wurtzite GaN (space group P63mc), Fe on Ga's site next to In on Ga's site, charge 0, spin 5/2, about Cs symmetry, nucleus: Ga with 4 N at 1.94 to 1.96 Å, 3.19 Å from the atom with the most spin, mean of 2 alike / PBEsol on HSE06 geometries (remark: the sign means little, as η is near 1) / ⁶⁹Ga quadrupolar coupling constant CQ -2.29 MHz
monoclinic Ga₂O₃, (S_{O}–S_{O}) defect complex, charge +1, spin 1/2, on the O site with 3 Ga at a mean 1.91 Å and the O site with 3 Ga at a mean 1.91 Å, about Ci symmetry, nucleus: Ga with 3 O at 1.81 to 1.83 Å and 1 S at 2.22 Å, 2.22 Å from the atom with the most spin, mean of 2 alike / PBEsol on HSE06 geometries (remark: this charge is never the stable one) / ⁶⁹Ga quadrupolar coupling constant CQ 23.5 MHz / spin density integrated over the atom's Voronoi cell 0.000 electrons